[r2SCAN] CdNpF6 in R-3: formation energy = -3.38 eV/atom
[r2SCAN] Ag12Zn3Sn in P4/mmm: formation energy = 0.01 eV/atom
[r2SCAN+rVV10] MgCl2·10H2O in C2/m: formation energy = -1.20 eV/atom
[r2SCAN] Mg7Al3 in C2/m: formation energy = 0.02 eV/atom
[r2SCAN] CoNi3 in Cmmm: formation energy = 0.01 eV/atom
[r2SCAN] NaSr3RuO6 in R-3c: formation energy = -2.43 eV/atom
[r2SCAN] TlZn2F5 in Cmcm: formation energy = -2.37 eV/atom
[r2SCAN+rVV10] Li2BaIrCl8 in P-1: formation energy = -1.70 eV/atom
[r2SCAN] TiTa8 in I4/mmm: formation energy = 0.03 eV/atom
[r2SCAN] Ta4W3 in R-3m: formation energy = -0.06 eV/atom
[r2SCAN+rVV10] C13H16O in Cc: formation energy = -0.12 eV/atom
[r2SCAN+rVV10] Fr2AgGaCl6 in Fm-3m: formation energy = -1.67 eV/atom
[r2SCAN] Y6BS5 in C2/m: formation energy = -2.05 eV/atom
[r2SCAN+rVV10] C14H20N4S in P2_1: formation energy = -0.06 eV/atom
[r2SCAN] YCo2GeP in I4mm: formation energy = -0.81 eV/atom
[r2SCAN] AcCoSn2 in Cmcm: formation energy = -0.49 eV/atom
[r2SCAN+rVV10] C12H12Br2CdN2O2 in P-1: formation energy = -0.23 eV/atom
[r2SCAN+U] CaLa2MoO6 in P2_1/c: formation energy = -3.22 eV/atom
[r2SCAN] GdTcSi in P4/nmm: formation energy = -0.61 eV/atom
[r2SCAN] CaMgS2 in Cmcm: formation energy = -1.97 eV/atom
[r2SCAN] LaNi2Rh in R-3m: formation energy = -0.35 eV/atom
[r2SCAN+rVV10] Rb5SbO4Br2 in Amm2: formation energy = -1.76 eV/atom
[r2SCAN+rVV10] La6BiSe5 in C2/m: formation energy = -2.09 eV/atom
[r2SCAN+U+rVV10] CuMoBr6 in R-3: formation energy = -0.50 eV/atom